First-principles data

crystal & symmetry & case & theory & remark & result \\
\hline
amorphous In-Ga-Zn oxide (In:Ga:Zn = 2:3:1) & - & O atom (of a hydroxyl; neighbours Ga at 1.88 Å (which has 4 O), In at 2.22 Å (5 O); H at 0.978 Å; 0.98 Å from the defect) at interstitial H (charge +1; as a hydroxyl; nearest metals Ga at 2.3 Å, Zn at 2.5 Å, In at 2.6 Å, Ga at 3.0 Å and In at 3.2 Å) & r²SCAN & not checked against measurements; a learned potential made the glass; without the cell's charged background, about 0.2 eV higher per unit of positive charge; with the core hole its sign may differ & initial-state O 1s core-level shift (CLS) from the mean O binding energy in the defect-free film 0.96 eV; defect-induced initial-state shift in the O 1s binding energy of the same atom 1.10 eV \\
single Co adatom on the Al(111) surface alloy with 25 at.% Zn in the outermost layer & - & - & transition-state theory on r2SCAN+rVV10 & not checked against measurements; a lower site may have been missed; the adatom is metastable, as it's lower once it enters or rearranges the surface; functionals disagree on its spin; the added element's arrangement is assumed & single-path hopping rate in the most favourable direction at 25 °C 3.7e+09 s⁻¹; single-path hopping rate in the most favourable direction at 100 °C 1.6e+10 s⁻¹; single-path hopping rate in the most favourable direction at 250 °C 7.9e+10 s⁻¹; single-path hopping rate in the most favourable direction at 400 °C 1.9e+11 s⁻¹ \\
gas-phase abstraction Ir(acac)3 + CH3 → Ir(CH3C(O)CHC(CH2)O)(acac)2 + CH4 & - & acac: acetylacetonate & ωB97X-D3(BJ) & - & C–H interatomic distance for the bond that reacts in the first reactant 1.10 Å; first-reactant Mayer bond order for the C–H bond that undergoes reaction 0.96; first reactant's Hirshfeld charge on iridium 0.36 e; first-reactant Hirshfeld net charge on the reacting C -0.11 e \\
calcium-doped HfO$_2$, antipolar orthorhombic phase (Pbca), 6.25% of cation sites doped, 3.12% of oxygen sites vacant as compensation & - & clamped to the polar phase's (001) plane at +2% biaxial strain, in its own lowest orientation, one quasi-random Hf30Ca2O62 cell & r2SCAN+rVV10 & - & effective coordination number of calcium 5.9; average length of bonds to Ca 2.328 Å; effective coordination number of hafnium 6.6; average length of bonds to Hf 2.136 Å; effective coordination number of oxygen 3.4; average length of bonds to O 2.140 Å \\
barium-doped Hf$_{0.5}$Zr$_{0.5}$O$_2$, antipolar orthorhombic phase (Pbca), 3.12% of cation sites doped, 1.56% of oxygen sites vacant as compensation & - & clamped to the polar phase's (111) plane at -2% biaxial strain, in its own lowest orientation, one quasi-random Zr16Hf15BaO63 cell & r2SCAN+rVV10 & not checked against measurements & ΔE relative to the polar Pca2_1 film -29.7 meV per formula unit \\
the reaction TiF4(g) + 1/2 H2(g) + NH3(g) → TiN(s) + 4 HF(g) & - & - & RPBE//rev-vdW-DF2 & this method missed its lab check, putting depositions too far uphill & electronic energy of reaction 3.46 eV; reaction Gibbs energy at 200 °C with all gaseous species at partial pressures of 1 bar 2.58 eV; reaction Gibbs energy at 300 °C with all gaseous species at partial pressures of 1 bar 2.41 eV; reaction Gibbs energy at 400 °C with all gaseous species at partial pressures of 1 bar 2.24 eV \\
reaction AlCpCl* → AlCl* + (Cp)* on Al/Ru-terminated RuAl(110) & - & - & optB88-vdW//rev-vdW-DF2 & this method puts whole depositions too far uphill; an adsorbate's ring lies on the surface, and has nearly left its metal & energy change of the surface reaction, each species adsorbed on its own -0.27 eV \\
InGaZnO$_4$ (amorphous, quench rate = 3 K/ps) & - & O atom (bonded to 2 In and 1 Zn; 2.94 Å from the defect) at an O vacancy with one H 2.4 Å away (charge -1; as H on metal; the missing O was bonded to 2 Ga and 1 Zn; the metals nearest to the vacant site are Zn at 1.4 Å, Ga at 1.4 Å, Ga at 2.0 Å, Zn at 3.4 Å and Zn at 3.7 Å) & HSE06 on r2SCAN geometries & such values missed their lab check; a learned potential made the glass; it may ionize in a larger cell; metals trap two of the electrons, and in HSE06 such forms are almost never as stable as charge +1 & ¹⁷O quadrupolar coupling constant C_Q 6.21 MHz \\
Si dangling-bond defect of the Si_2O≡Si type near the interface of HfO$_2$ on Si(001) & - & 0.4 Å into the Si from interface 1, the upper (001) face of Si against HfO2, total charge 0, reaction: Si• + HCl → Si-Cl + H & HISS & one path at one site in one model; the released atom ends up bonded, not free; an end point may not be fully relaxed; more than one step, with one saddle converged; r2SCAN's zero-point terms may not suit the hybrids; not checked against measurements & relative energy of the transition state (zero: separated neutral dangling bond and HCl gas molecule) 1.34 eV \\
product complex of the vapor-phase ligand redistribution RuCl₄ + Zn(C₂H₅)₂ → Ru(C₂H₅)Cl₃ + Zn(C₂H₅)Cl & - & in the singlet electronic state & r2SCAN-D4//ωB97X-D3(BJ) & not checked against measurements; a ground state's spin is unsure & relative enthalpy at 298 K (vs. separated reactants) -215.4 kJ mol⁻¹ \\
fluorite calcium fluoride & - & F$_{i}$–O$_{F}$ complex, charge -1, C3v symmetry, local vibrational mode: the 3rd highest of 3, mostly of atoms other than the defect's O and F & r²SCAN & may lie within the host's longitudinal optical band & fractional contribution to the kinetic energy of the mode from one fluorine atom located 2.67 Å from the defect fluorine 0.03 \\
silicon carbodiimide nitride & Aea2 & point defect Pb$_{C}$, with the pure elements as reservoirs & HSE & not checked against measurements & formation energy (E$_F$ = E$_g$/2) 5.37 eV; defect charge state q (E$_F$ at midgap) -1 e; energy of formation for net charge +1 with the electron chemical potential at the VBM 4.52 eV; energy of formation for net charge 0 with the electron chemical potential at the VBM 5.63 eV; energy of formation for net charge -1 with the electron chemical potential at the VBM 8.27 eV; energy of formation for net charge -2 with the electron chemical potential at the VBM 11.49 eV \\
ZnSnO$_3$ (amorphous) & - & reaction Zn-O + HF → Zn-F + H-O of one molecule with one Zn-O bond, at one 1.93 Å bond picked as typical, with the attacked Zn bonded to 4 O, and the leaving O to 3 Zn and 1 Sn at angles of 110°, 119° and 126° to the bond & rev-vdW-DF2 on r2SCAN+rVV10 geometries & the same calculation in r2SCAN+rVV10 missed its lab check on reaction energies; a learned potential made the glass; other bonds change too; the search is unsure in glasses with a metal; the molecule falls apart with no barrier; the attacked bond doesn't fully break & reaction energy ΔE referenced to the isolated molecule and the bare glass, negative if favorable -0.26 eV \\
cubic aluminum arsenide & - & H$_{i}$–O$_{As}$ complex, charge 0, atom: O with 3 Al at 1.87 to 1.96 Å, part of the defect & r²SCAN & - & O Bader charge q (ground state) -1.72 e \\
SnF4(001) & - & reaction Sn(NH3)* + NH3(g) → Sn(NH3)2* at a top Sn atom (originally bonded to 6 F), 1.65 nm² cell & ωB97M-V//r2SCAN+rVV10 & not checked against measurements & reaction energy of the ligand uptake step -0.98 eV \\
bare θ-TaN(0001), ending in Ta & - & surface Ta atom (bonded to 3 N, and to O and C of the adsorbate; level with the adsorbate-free surface's top heavy atom; Ta-N 2.22 to 2.26 Å, Ta-adsorbate O 2.22 Å, Ta-adsorbate C 2.25 Å) beside reacted acetic acid (split into C2H3O (on Ta), O (on Ta) and H (on Ta)), coverage 1.12 per nm² & r2SCAN ΔSCF on r2SCAN+rVV10 geometries & its lab check passed, but had no case like this; the surface is metastable, as it has a lower form; its calibration, in a metal, may not carry over; other products may be lower & Ta 4f7/2 core-level binding energy (CLBE, Fermi-level reference, aligned to one measured peak) 22.86 eV \\
chlorine adatom on rhodium (111) & - & - & transition-state theory on r2SCAN+rVV10 with PBEsol's prefactor & this method missed its lab check on barriers; the slab's magnetism may be an artefact & single-path hopping rate in the most favourable direction at 25 °C 7.6e+09 s⁻¹; single-path hopping rate in the most favourable direction at 100 °C 2.6e+10 s⁻¹; single-path hopping rate in the most favourable direction at 250 °C 1.1e+11 s⁻¹ \\
4H-silicon carbide & - & carbon monovacancy neighboring vanadium on the silicon site, on the hexagonal site of C and the hexagonal site of Si, net spin 1 μB at charge 0 and 0 μB at charge -1 & DD-r2SCAN + one-dimensional multiphonon theory with HSE06 coupling & the spin is unsure; a lower electronic state was found; the carrier changes its orbital on the way; such values missed their lab check badly, and real capture can be far faster & electron capture cross section by direct multiphonon emission at 300 K for the defect in charge state 0 2.9e-20 cm² \\
amorphous In-Ga-Zn-O (In:Ga:Zn = 2:1:3) & - & In atom (neighbours O at 2.10, 2.11, 2.15, 2.29 and 2.42 Å; H at 1.90 Å; nearest metal In at 3.15 Å; 1.9 Å from the defect) at an O vacancy holding two H (charge 0; as two H on metals; the missing O was bonded to 2 In and 2 Zn; nearest metals In at 2.2 Å, In at 2.2 Å, Zn at 2.4 Å, Zn at 3.1 Å and Zn at 3.1 Å) & HSE06 ΔSCF on r2SCAN geometries & not checked against measurements; a learned potential made the glass & ΔBE(In 3d) relative to the In mean in the defect-free film -0.34 eV \\
B4 zinc oxide & - & vanadium on the zinc site, in its lowest form at each charge & HSE & not checked against measurements & relaxation volume ΔV$_{rel}$ of the +3 charge state, Fermi energy at the valence band edge 15.2 Å^3; relaxation volume in charge state +3 with the Fermi level at the conduction band minimum 23.0 Å^3; dΔE_f/dε for (001) in-plane biaxial strain (positive in tension), q = +3, ε$_F$ = 0 at the VBM -197 meV/%; dE_f/dε (uniaxial stress ∥ [100], tensile ε > 0, q = +3, E$_F$ = E$_{VBM}$) -55 meV/% \\
Na$_2$Si$_2$O$_5$ (amorphous) & - & reaction Na-O + H2 → Na-H + H-O of one molecule with one Na-O bond, at one 2.23 Å bond picked as typical, with the attacked Na bonded to 5 O, and the leaving O to 1 Si and 3 Na at angles of 97°, 97° and 134° to the bond & PBE0-D3(BJ) on r2SCAN+rVV10 geometries & not checked against measurements; a learned potential made the glass; the search is unsure in glasses with a metal & initial-state energy (molecule next to the bond) referenced to the free gas and the bare glass -0.19 eV \\
gas-phase dissociative electron attachment e⁻ + Nb(iPr)Cl4 → Nb(iPr)Cl3 + Cl⁻ & - & - & ωB97M-V//ωB97X-D3(BJ) & not checked against measurements & thermochemical threshold at 0 K -0.56 eV \\
polar orthorhombic HfO$_2$ (Pca2₁) with N on 3.12% of anion sites, charge-compensated by vacancies on 1.56% of O sites & - & (111) film at -2% biaxial strain, Hf32O61N2 cell, lowest unconstrained path found for polarization reversal in 32 formula units & HSE06 on r2SCAN+rVV10 geometries & - & calculated band gap E$_g$ (at the transition state) 4.7 eV \\
reaction Al(N(CH3)2)3Cl* → Al(N(CH3)2)2Cl* + N(CH3)2* on Al/Cu-terminated η2-CuAl(001) (axes b < c < a) & - & - & rev-vdW-DF2 & this method missed its lab check; DFT didn't follow the whole path & transition-state energy relative to the adsorbed reactant 0.83 eV \\